First-principles data

Formula & Space group & Method & Theoretical smallest valence-to-conduction band gap at the same k-point [eV] \\
\hline
ordered Mg$_{0.2}$Hg$_{0.8}$S & P6$_{3}$mc & SOGGA11-X & 2.712 \\